Simulation summary

- (100) MgLa$_{2}$Y surface in I$\bar{4}$m2, 12.3-Å-thick slab: r²SCAN workfunction 2.9 eV
- Sc2Au3Ag in P4mm, (110) surface, 5.0 Å film: HSE06 workfunction 3.8 eV
- Pt$_{4}$Pd$_{5}$Ge$_{4}$ in P$\bar{1}$, neutral Pt-site vacancy (VPt), 26-atom host supercell: LDA density of states N(E) averaged over approximately E$_{F}$ ± 0.4 eV 0.358 states/eV per atom
- Ag5In3 in Cmmm, Au substituting for Ag (site 1 of 3), 1 in 20: HSE06 density of states N(E) averaged over approximately E$_{F}$ ± 0.4 eV 0.274 states/eV per atom